clean Re(0001) slab, etch step CH3F(g) → CH3 (on 3 Re) + F (on 3 Re) (CH3F breaking its C-F bond), 1.05 nm² cell
functional: r²SCAN+rVV10
F-C distance at the transition state (a bond that the reaction breaks): 1.94 Å
lower bound on the transition state's imaginary frequency: 526 cm-1

monolayer MoS2 with a top-layer S vacancy fraction of 1/16, etch step CH3F(g) → CH3 (near the surface, with no covalent bond to it) + F (on 2 Mo) (CH3F breaking its C-F bond), 1.40 nm² cell
functional: r²SCAN+rVV10
F-C distance at the transition state (a bond that the reaction breaks): 1.84 Å
lower bound on the transition state's imaginary frequency: 554 cm-1

bare rutile SnO2(110), etch step CF4(g) → CF3 (on 1 O) + F (on 1 Sn) (CF4 breaking its C-F bond), 1.29 nm² cell
functional: r²SCAN+rVV10
remark: sensitive to the slab's thickness
F-C distance at the transition state (a bond that the reaction breaks): 2.22 Å
lower bound on the transition state's imaginary frequency: 220 cm-1

InP(110) at zero adsorbate coverage, etch step COF2(g) → COF (on 1 P) + F (on 1 In) (COF2 breaking its C-F bond), 1.47 nm² cell
functional: r²SCAN+rVV10
remark: the saddle covers only a later part of the step
F-C distance at the transition state (a bond that the reaction breaks): 1.64 Å
lower bound on the transition state's imaginary frequency: 142 cm-1